First-principles data

hexagonal BaAu in P63/mmc, no. 194
functional: SG4
minimum optical phonon frequency ω_min at the Γ point (imaginary modes negative): 48.65 1/cm

Ca2AsSb2 in Immm
functional: HSE06
minimum optical phonon frequency ω_min at the Γ point (imaginary modes negative): 72.40 1/cm